DFT results

At the DFT-r2SCAN level, lithium metaborate dihydrate [Pbca] (for T = 300 K) shows a heat-capacity-weighted relative anharmonic linewidth (% of phonon frequency) of 2.5.
At the HSE06+SOC level, SrAgTeF [P4/nmm] shows a 900 K thermoelectric power (TEP) without doping of -502 μV/K.
At the r²SCAN+SOC level, chromium(III) oxychloride [Pmmn] shows a Cr orbital moment for magnetization along the a axis of -0.021 μB.
According to r²SCAN+rVV10 with HSE06 band edges, a tetragonal NbAs(001)/cubic RuSi(100) Schottky contact (remark: this method failed a lab check: a barrier's change between two metals on one substrate) has a p-type Schottky barrier of 0.23 eV.